First-principles data

Compound  Symmetry  System  Method  Result  measured
PtSnS(001)  No. 198  film thickness 9.2 Å  DFT-PBEsol  ⟨d_NN⟩ 2.400 angstrom; film thickness (nucleus to nucleus) 7.445 angstrom; shortest interatomic contact 2.280 angstrom  -
InGa2P3  No. 4  point defect Vac_In⁰, 24 atoms per supercell  DFT-r2SCAN  average outward breathing displacement of the defect's nearest neighbours -0.100 angstrom; largest displacement of a host atom 0.220 angstrom  -
Cd3Zn3TeS2Se3  No. 157  -  DFT-r2SCAN  volume per atom 25.5 Å³/atom  -
PdNi  P-6m2  neutral Ni vacancy, 36-atom cell, Ni-rich  DFT-PBEsol  energy of formation 1.09 eV  -
fcc Au(001)  -  film thickness 4.2 Å  DFT-PBEsol  near-Fermi-level density of states (DOS, window half-width ≈ 0.2 eV) 0.321 states/eV per atom  -
LaCu2In  No. 225  point defect Pt_Cu, on 1 of 16 sublattice sites  r²SCAN+SOC  near-Fermi-level density of states (DOS, window half-width ≈ 0.4 eV) 0.433 states/eV per atom  -
WS2O  No. 123  -  SCAN  near-Fermi-level density of states (DOS, window half-width ≈ 0.4 eV) 0.290 states/eV per atom  -
Si2CGe  No. 25  -  GFN1-xTB (tight binding)  near-Fermi-level density of states (DOS, window half-width ≈ 0.4 eV) 0.135 states/eV per atom  -
WZ AlAs  -  -  HSE06@PBE  calculated E_g^dir 2.490 eV  AlAs (F-43m): smallest direct gap = 3.13 eV (Gamma-Gamma)
CrPb2O5  C2/m  neutral O vacancy (site 3 of 4), 32-atom cell  DFT-HSE06  calculated E_LUMO − E_HOMO 2.083 eV; total spin magnetic moment of the cell 2 μ_B; largest single-site spin moment (m_max) 0.775 μ_B  -
CuPt-ordered GaAlAs2(11-20)  -  film thickness 6.1 Å  DFT-PBE  ionization potential (IP) 5.20 eV  -
CoGa2O4  No. 227  point defect Li_i⁰, 28 atoms per supercell  DFT-PBE  total spin magnetic moment of the cell 0.925 μ_B; largest single-site spin moment (m_max) 2.514 μ_B  -
In6P5As  No. 156  point defect Se_P (site 5 of 5), on 1 of 15 sublattice sites  DFT-PBE  substitutional energy 0.08 eV  -
CoFe(110)  No. 221  film thickness 9.9 Å  DFT-PBEsol  ⟨d_NN⟩ 2.384 angstrom; film thickness (nucleus to nucleus) 7.973 angstrom; shortest interatomic contact 2.324 angstrom  -
NiSi2  No. 166  point defect Sb_Si, -2% equibiaxial strain parallel to (111), Sb doping level 12.5%  DFT (LDA)  near-Fermi-level density of states (DOS, window half-width ≈ 0.4 eV) 0.338 states/eV per atom  -
Pt3ZnO6  No. 65  point defect Vac_Pt⁰ (4-fold site), 30 atoms per supercell  DFT-HSE06  calculated largest gap near E_F 1.635 eV; calculated E_LUMO − E_HOMO 0.000 eV; total spin magnetic moment of the cell 1.998 μ_B; largest single-site spin moment (m_max) 0.474 μ_B  -